the aqueous oxidation of the Si-Si bond of Si(OH)2-Si on an edge of a ten-atom cage cut from silicon and capped with H, as on a (100) face (a cluster model of silicon) by H2SO5, 3 further explicit waters, etchant at 1 mol/L, its parts already together, multistep oxidation by ωB97M-V/SMD//B3LYP-D4 (remark: this method missed its lab check) -> electronic energy of the reactant complex relative to the separated reactants -44.7 kJ/mol, electronic energy of the first transition state relative to the separated reactants (Si-O forms and H transfer) 24.8 kJ/mol, electronic energy of the intermediate relative to the separated reactants (adduct) -19.0 kJ/mol, electronic energy of the second transition state relative to the separated reactants (Si-O forms, Si-Si breaks, O-O breaks and 2 H transfers) 10.2 kJ/mol, electronic energy of the product complex relative to the separated reactants -575.8 kJ/mol
Si-O bond breaking by HF2⁻(aq) in SiO2 modeled as a Si(OSiH3)(OH)2-OSiH3 cluster, explicit solvation by 6 further H2O, 1 mol dm⁻³ etchant, by an associative mechanism by ωB97M-V/SMD//B3LYP-D4 (remark: this method missed its lab check) -> electronic energy of the reactant complex relative to the separated reactants -44.4 kJ/mol, electronic energy of the first transition state relative to the separated reactants (Si-F forms) -30.4 kJ/mol, electronic energy of the first intermediate relative to the separated reactants (adduct) -37.5 kJ/mol, electronic energy of the second transition state relative to the separated reactants (H transfer) -34.3 kJ/mol, electronic energy of the second intermediate relative to the separated reactants (adduct) -42.8 kJ/mol, electronic energy of the third transition state relative to the separated reactants (Si-O breaks) -40.2 kJ/mol
the aqueous cleavage of the In-P bond of In(OH)2(H2O)-PH2 (a cluster model of InP) by OH⁻, 2 further explicit waters, etchant at 1 mol/L, hydrolysis by ωB97M-V/SMD//B3LYP-D4 (remark: this method missed its lab check; includes the metal's uptake of water; the metal may hold too few waters) -> electronic energy of the reactant complex relative to the separated reactants -114.4 kJ/mol, electronic energy of the first transition state relative to the separated reactants (In-P breaks) -5.4 kJ/mol, electronic energy of the intermediate relative to the separated reactants (with the bond broken and no new group other than water on the metal) -12.6 kJ/mol, electronic energy of the second transition state relative to the separated reactants (H transfer) 0.5 kJ/mol, electronic energy of the product complex relative to the separated reactants -64.3 kJ/mol
the aqueous oxidation of the Si-H bond of Si(SiH3)3-H (a cluster model of silicon) by H2O2, 2 further explicit waters, etchant at 1 mol/L, multistep oxidation by ωB97M-V/SMD//B3LYP-D4 (remark: this method missed its lab check) -> electronic energy of the reactant complex relative to the separated reactants -18.4 kJ/mol, electronic energy of the first transition state relative to the separated reactants (Si-O forms) 77.5 kJ/mol, electronic energy of the intermediate relative to the separated reactants (adduct) 71.3 kJ/mol, electronic energy of the second transition state relative to the separated reactants (H-O forms, Si-H breaks and O-O breaks) 105.7 kJ/mol, electronic energy of the product complex relative to the separated reactants -435.4 kJ/mol
the aqueous cleavage of the Hf-O bond of Hf(OH)3-OHf(OH)3 (a cluster model of HfO2) by HF2⁻, 6 further explicit waters, etchant at 1 mol/L, a path on which the metal first binds the new group by ωB97M-V/SMD//B3LYP-D4 (remark: this method missed its lab check; includes the metal's uptake of water; the metal may hold too few waters; forms with a further bridge, which can be much lower, were left out) -> electronic energy of the reactant complex relative to the separated reactants -220.3 kJ/mol, electronic energy of the first transition state relative to the separated reactants (Hf-F forms) -199.8 kJ/mol, electronic energy of the first intermediate relative to the separated reactants (with the bond whole and a new group other than water on the metal) -241.9 kJ/mol, electronic energy of the second transition state relative to the separated reactants (Hf-F forms) -219.8 kJ/mol, electronic energy of the second intermediate relative to the separated reactants (with the bond whole and a new group other than water on the metal) -273.2 kJ/mol, electronic energy of the third transition state relative to the separated reactants (Hf-O breaks) -213.3 kJ/mol
Si-H bond oxidation of SiF3-H by H2O2 together with F⁻ in water, 1 mol dm⁻³ preassociated etchant, 3 further water molecules treated explicitly, oxidation in more than one elementary step by ωB97M-V/SMD//B3LYP-D4 (remark: this method missed its lab check) -> electronic energy of the reactant complex relative to the separated reactants -27.5 kJ/mol, electronic energy of the first intermediate relative to the separated reactants (adduct) -36.6 kJ/mol, electronic energy of the second transition state relative to the separated reactants (Si-O forms and H transfer) -23.0 kJ/mol, electronic energy of the second intermediate relative to the separated reactants (adduct) -55.4 kJ/mol, electronic energy of the third transition state relative to the separated reactants (Si-O breaks) -32.8 kJ/mol, electronic energy of the third intermediate relative to the separated reactants (adduct) -53.2 kJ/mol
aqueous cleavage of the Si-P bond of SiH2(OH)-PH2 (a cluster model of phosphorus-doped silicon) by acid hydrolysis with H3O⁺, explicit solvation by 3 extra waters, 1 molar etchant, direct channel, not via an adduct by ωB97M-V/SMD//B3LYP-D4 (remark: this method missed its lab check; probably too high, as the hydronium must stay beside the bond) -> electronic energy of the reactant complex relative to the separated reactants -28.9 kJ/mol, electronic energy of the first transition state relative to the separated reactants (H transfer) 27.4 kJ/mol, electronic energy of the intermediate relative to the separated reactants (with the bond whole) -0.6 kJ/mol, electronic energy of the product complex relative to the separated reactants -88.4 kJ/mol
Si–N bond cleavage by HF together with H3O⁺ in the silicon nitride cluster model Si(NH2)3-NHSi(OH)3 in aqueous solution, associative mechanism, 3 additional explicit waters, preformed etchant complex at 1 mol/L by ωB97M-V/SMD//B3LYP-D4 (remark: this method missed its lab check) -> electronic energy of the reactant complex relative to the separated reactants -117.5 kJ/mol, electronic energy of the first transition state relative to the separated reactants (Si-F forms) -106.2 kJ/mol, electronic energy of the first intermediate relative to the separated reactants (adduct) -216.9 kJ/mol, electronic energy of the second transition state relative to the separated reactants (Si-O forms) -167.1 kJ/mol, electronic energy of the second intermediate relative to the separated reactants (adduct) -178.4 kJ/mol, electronic energy of the third transition state relative to the separated reactants (H transfer) -165.9 kJ/mol
hydrated F⁻ and NH4⁺ cleaving the Ge-Ge bond of Ge(GeH3)2(OH)-GeH3, a cluster model of Ge, adduct-free direct pathway, 1 M etchant as a preformed complex, 3 added explicit waters by ωB97M-V/SMD//B3LYP-D4 (remark: this method missed its lab check) -> electronic energy of the reactant complex relative to the separated reactants -46.9 kJ/mol, electronic energy of the intermediate relative to the separated reactants (with the bond broken and a new group on the center) 50.2 kJ/mol, electronic energy of the second transition state relative to the separated reactants (H transfer) 81.2 kJ/mol, electronic energy of the product complex relative to the separated reactants -9.8 kJ/mol
Si-H bond oxidation by H2O2 in aqueous solution (Si cluster model SiH(SiH3)2-H), stepwise oxidative pathway, 1 M etchant, 2 added explicit waters by ωB97M-V/SMD//B3LYP-D4 (remark: this method missed its lab check) -> electronic energy of the reactant complex relative to the separated reactants -18.3 kJ/mol, electronic energy of the first transition state relative to the separated reactants (Si-O forms) 75.7 kJ/mol, electronic energy of the intermediate relative to the separated reactants (adduct) 67.9 kJ/mol, electronic energy of the second transition state relative to the separated reactants (H-O forms, Si-H breaks and O-O breaks) 104.3 kJ/mol, electronic energy of the product complex relative to the separated reactants -441.9 kJ/mol
Si-Ge bond oxidation in an aqueous medium with H2SO5 as the oxidizing agent (SiGe represented by a SiH2(OH)-GeH3 cluster), 1 mol dm⁻³ preassociated etchant, 3 further water molecules treated explicitly, oxidation in more than one elementary step by ωB97M-V/SMD//B3LYP-D4 (remark: this method missed its lab check) -> electronic energy of the reactant complex relative to the separated reactants -33.4 kJ/mol, electronic energy of the intermediate relative to the separated reactants (adduct) -5.3 kJ/mol, electronic energy of the second transition state relative to the separated reactants (Si-O forms, Ge-O forms, Si-Ge breaks, O-O breaks and H transfer) 31.2 kJ/mol, electronic energy of the product complex relative to the separated reactants -518.9 kJ/mol
Si–O bond cleavage in SiF3-OH by H3PO4 with H3O⁺ in aqueous solution, associative mechanism, 3 additional explicit waters, preformed etchant complex at 1 mol/L by ωB97M-V/SMD//B3LYP-D4 (remark: this method missed its lab check) -> electronic energy of the reactant complex relative to the separated reactants -38.8 kJ/mol, electronic energy of the first transition state relative to the separated reactants (Si-O forms) -33.7 kJ/mol, electronic energy of the first intermediate relative to the separated reactants (adduct) -59.2 kJ/mol, electronic energy of the second transition state relative to the separated reactants (H transfer) -31.2 kJ/mol, electronic energy of the second intermediate relative to the separated reactants (adduct) -35.8 kJ/mol, electronic energy of the third transition state relative to the separated reactants (Si-O breaks and H transfer) -18.7 kJ/mol
the aqueous cleavage of the Si-O bond of Si(OH)2F-OSi(OH)3 (a cluster model of SiO2) by H3PO4, 1 further explicit water, etchant at 1 mol/L, associative path by ωB97M-V/SMD//B3LYP-D4 (remark: this method missed its lab check) -> electronic energy of the reactant complex relative to the separated reactants -77.1 kJ/mol, electronic energy of the first transition state relative to the separated reactants (Si-O forms) -49.3 kJ/mol, electronic energy of the first intermediate relative to the separated reactants (adduct) -54.8 kJ/mol, electronic energy of the second transition state relative to the separated reactants (H transfer) -17.5 kJ/mol, electronic energy of the second intermediate relative to the separated reactants (adduct) -29.3 kJ/mol, electronic energy of the third transition state relative to the separated reactants (Si-O breaks) -22.5 kJ/mol
wet-etch step in which H3PO4 in water breaks the Ge-O bond of the GeO2 cluster model Ge(OH)3-OGe(OH)3, without additional explicit water molecules, etchant 1 mol L⁻¹, associative route by ωB97M-V/SMD//B3LYP-D4 (remark: this method missed its lab check) -> electronic energy of the reactant complex relative to the separated reactants -73.3 kJ/mol, electronic energy of the first transition state relative to the separated reactants (Ge-O forms and H transfer) -26.6 kJ/mol, electronic energy of the intermediate relative to the separated reactants (adduct) -41.9 kJ/mol, electronic energy of the second transition state relative to the separated reactants (Ge-O breaks) -40.9 kJ/mol, electronic energy of the product complex relative to the separated reactants -61.1 kJ/mol
the aqueous cleavage of the In-O bond of InCl2(H2O)-OIn(OH)2(H2O) (a cluster model of In2O3) by HF with H3O⁺, 3 further explicit waters, etchant at 1 mol/L, its parts already together, a path on which the metal first binds the new group by ωB97M-V/SMD//B3LYP-D4 (remark: this method missed its lab check; a structure keeps a stray imaginary mode; includes the metal's uptake of water; the metal may hold too few waters; forms with a further bridge, which can be much lower, were left out) -> electronic energy of the reactant complex relative to the separated reactants -211.3 kJ/mol
the aqueous cleavage of the Ti-N bond of Ti(OOH)(OH)2-NHTi(OH)3 (a cluster model of titanium nitride in peroxide) by HF, 3 further explicit waters, etchant at 1 mol/L, a path on which the metal first binds the new group by ωB97M-V/SMD//B3LYP-D4 (remark: this method missed its lab check; includes the metal's uptake of water; the metal may hold too few waters; forms with a further bridge, which can be much lower, were left out) -> electronic energy of the reactant complex relative to the separated reactants -102.3 kJ/mol, electronic energy of the first transition state relative to the separated reactants (Ti-F forms) -91.2 kJ/mol, electronic energy of the intermediate relative to the separated reactants (with the bond whole and a new group other than water on the metal) -128.2 kJ/mol, electronic energy of the second transition state relative to the separated reactants (Ti-N breaks) -87.9 kJ/mol, electronic energy of the product complex relative to the separated reactants -203.0 kJ/mol
H3PO4-mediated Si–N bond hydrolysis in SiF3–N(CH3)SiH3 (SiCN cluster model) in water, explicit solvation by 3 further H2O, 1 mol dm⁻³ etchant, by an associative mechanism by ωB97M-V/SMD//B3LYP-D4 (remark: this method missed its lab check) -> electronic energy of the reactant complex relative to the separated reactants -32.7 kJ/mol, electronic energy of the first transition state relative to the separated reactants (Si-O forms) -31.9 kJ/mol, electronic energy of the first intermediate relative to the separated reactants (adduct) -46.5 kJ/mol, electronic energy of the second transition state relative to the separated reactants (2 H transfers) -28.4 kJ/mol, electronic energy of the second intermediate relative to the separated reactants (adduct) -91.1 kJ/mol, electronic energy of the third transition state relative to the separated reactants (Si-O forms) -77.3 kJ/mol
Sc–N bond scission in ScF2(H2O)-NHSc(OH)2(H2O), a molecular model of ScN, via acidic hydrolysis with H3O⁺ in water, 3 more waters included explicitly, 1 mol dm⁻³ etchant, proceeds by hydrolysis by ωB97M-V/SMD//B3LYP-D4 (remark: this method missed its lab check; includes the metal's uptake of water; the metal may hold too few waters; forms with a further bridge, which can be much lower, were left out) -> electronic energy of the reactant complex relative to the separated reactants -207.7 kJ/mol, electronic energy of the transition state relative to the separated reactants (Sc-N breaks and H transfer) -147.9 kJ/mol, electronic energy of the product complex relative to the separated reactants -250.4 kJ/mol
Ge-O bond breaking by HF(aq) plus H3O⁺(aq) in SiGe modeled as a GeH(SiH3)2-OH cluster, associative mechanism, 3 additional explicit waters, preformed etchant complex at 1 mol/L by ωB97M-V/SMD//B3LYP-D4 (remark: this method missed its lab check; a structure keeps a stray imaginary mode) -> electronic energy of the reactant complex relative to the separated reactants -43.9 kJ/mol
aqueous cleavage of the Ti-N bond of Ti(OOH)(OH)2-NHTi(OH)3 (a cluster model of titanium nitride in peroxide) by HCl, 3 more waters included explicitly, 1 mol dm⁻³ etchant with its components already associated, metal first takes up the new ligand by ωB97M-V/SMD//B3LYP-D4 (remark: this method missed its lab check; includes the metal's uptake of water; the metal may hold too few waters; forms with a further bridge, which can be much lower, were left out) -> electronic energy of the reactant complex relative to the separated reactants -134.4 kJ/mol, electronic energy of the first transition state relative to the separated reactants (Ti-Cl forms) -106.5 kJ/mol, electronic energy of the intermediate relative to the separated reactants (with the bond whole and a new group other than water on the metal) -119.7 kJ/mol, electronic energy of the product complex relative to the separated reactants -190.0 kJ/mol